Calculated properties

At the r2SCAN meta-GGA level, Zr2Cu on InAlAs2(001) shows a γ$_{int}$ of -0.65 J/m^2.

At the r2SCAN meta-GGA level, an YIn/c-BN (001) Schottky contact shows a γ$_{int}$ of 2.30 J/m^2.

At the r2SCAN meta-GGA level, a CoSi/AlGaAs$_{2}$ (110) Schottky contact shows a γ$_{int}$ of 1.72 J/m^2.

At the r2SCAN meta-GGA level, Sr on BeTe(110) shows a γ$_{int}$ of -2.32 J/m^2.

At the r2SCAN meta-GGA level, an Y$_{3}$Si$_{5}$/CdTe (001) Schottky contact shows a γ$_{int}$ of -0.18 J/m^2.

According to r2SCAN meta-GGA, a Zr$_{5}$Ge$_{3}$/3C-SiC (110) Schottky contact has a γ$_{int}$ of 1.89 J/m^2.

According to r2SCAN meta-GGA, a VB$_{2}$/H-terminated diamond (111) Schottky contact has a γ$_{int}$ of 2.33 J/m^2.

At the r2SCAN meta-GGA level, a Zr$_{2}$Ni/β-Ga$_{2}$O$_{3}$ (100) Schottky contact shows a γ$_{int}$ of -3.05 J/m^2.

According to r2SCAN meta-GGA, a VPt/Ge (110) Schottky contact has a γ$_{int}$ of 0.71 J/m^2.

At the r2SCAN meta-GGA level, a Ta$_{2}$Co/ZnS (001) Schottky contact shows a γ$_{int}$ of 0.77 J/m^2.

According to r2SCAN meta-GGA, a NbAl$_{3}$/AlP (001) Schottky contact has a γ$_{int}$ of 1.28 J/m^2.

According to r2SCAN meta-GGA, a VIr$_{3}$/Si (111) Schottky contact has a γ$_{int}$ of -0.82 J/m^2.

At the r2SCAN meta-GGA level, Mg on Si(001) shows a γ$_{int}$ of 0.76 J/m^2.

According to r2SCAN meta-GGA, a Re/diamond (111) Schottky contact has a γ$_{int}$ of 3.71 J/m^2.

At the r2SCAN meta-GGA level, a MgRh/Ge (110) Schottky contact shows a γ$_{int}$ of -0.22 J/m^2.

At the r2SCAN meta-GGA level, a V$_{3}$Rh/ZnO (0001) Schottky contact shows a γ$_{int}$ of -0.85 J/m^2.

At the r2SCAN meta-GGA level, a ZrAg/SiGe (110) Schottky contact shows a γ$_{int}$ of -0.31 J/m^2.

At the r2SCAN meta-GGA level, TiTe on 6H-SiC(000-1) shows a γ$_{int}$ of 1.48 J/m^2.

According to r2SCAN meta-GGA, a Hf$_{5}$Si$_{3}$/Si (111) Schottky contact, with interfacial Ga has a γ$_{int}$ of 0.98 J/m^2.

At the r2SCAN meta-GGA level, an YPd$_{3}$/β-Ga$_{2}$O$_{3}$ (001) Schottky contact shows a γ$_{int}$ of -0.27 J/m^2.

According to r2SCAN meta-GGA, a NbPt$_{2}$/AlGaAs$_{2}$ (001) Schottky contact has a γ$_{int}$ of 0.93 J/m^2.

According to r2SCAN meta-GGA, Ni3B on Ge(110) has a γ$_{int}$ of 0.72 J/m^2.

According to r2SCAN meta-GGA, Pd on CdZnTe2(110) has a γ$_{int}$ of -0.17 J/m^2.

According to r2SCAN meta-GGA, a NbB/ZnO (10-10) Schottky contact has a γ$_{int}$ of 0.73 J/m^2.

According to r2SCAN meta-GGA, a VIr$_{3}$/InGaAs$_{2}$ (001) Schottky contact has a γ$_{int}$ of 1.34 J/m^2.

According to r2SCAN meta-GGA, a TaSi$_{2}$/ZnSe (001) Schottky contact has a γ$_{int}$ of 1.49 J/m^2.

According to r2SCAN meta-GGA, a NbPd$_{3}$/diamond (100) Schottky contact has a γ$_{int}$ of 4.21 J/m^2.

At the r2SCAN meta-GGA level, a Zr$_{2}$Ga/InAs (100) Schottky contact shows a γ$_{int}$ of -0.27 J/m^2.

According to r2SCAN meta-GGA, an YIr/Ge (111) Schottky contact has a γ$_{int}$ of -0.14 J/m^2.

At the r2SCAN meta-GGA level, a Rh$_{2}$Si/CdTe (001) Schottky contact shows a γ$_{int}$ of 1.16 J/m^2.

At the r2SCAN meta-GGA level, a Ru/4H-SiC (000-1) Schottky contact shows a γ$_{int}$ of 1.23 J/m^2.

According to r2SCAN meta-GGA, a NiSi/Si (100) Schottky contact, with interfacial Sb has a γ$_{int}$ of 1.39 J/m^2.